Calculations on the gas-phase dissociation TeHPh⁺ → TePh⁺ + H with ωB97M-V//ωB97X-D3(BJ) (remark: not checked against measurements) yield a dissociation energy at 0 K of 2.69 eV.

With ωB97M-V//ωB97X-D3(BJ), we obtain for the gas-phase dissociation NbOF⁺ → NbF + O⁺ (remark: not checked against measurements) a dissociation energy at 0 K of 13.22 eV.

Calculations on the gas-phase dissociation TiF4(PH3)⁺ (in loosely held pieces) → TiF4 + PH3⁺ with ωB97M-V//ωB97X-D3(BJ) (remark: not checked against measurements) yield a dissociation energy at 0 K of 0.36 eV.

With ωB97M-V//ωB97X-D3(BJ), we obtain for removal of one neutral CF3 fragment from the free GeH2(CF3)⁻ ion to leave GeH2⁻ (remark: not checked against measurements) a dissociation energy at 0 K of 3.52 eV.

With ωB97M-V//ωB97X-D3(BJ), we obtain for the unimolecular decomposition InBr2I⁻ → I⁻ + InBr2 in vacuum (remark: not checked against measurements) a dissociation energy at 0 K of 2.04 eV.

Calculations on the gas-phase dissociation ZrCl3(NMe2)⁺ → ZrCl2(NMe2) + Cl⁺ with ωB97M-V//ωB97X-D3(BJ) (remark: not checked against measurements; a structure keeps a stray imaginary mode) yield a dissociation energy at 0 K of 9.44 eV.

With ωB97M-V//ωB97X-D3(BJ), we obtain for the gas-phase dissociation BH2(SMe)⁺ → BH2 + SMe⁺ (remark: not checked against measurements) a dissociation energy at 0 K of 4.33 eV.

Calculations on the gas-phase dissociation AsEt⁺ → As + C2H5⁺ with ωB97M-V//ωB97X-D3(BJ) (remark: not checked against measurements) yield a dissociation energy at 0 K of 1.92 eV.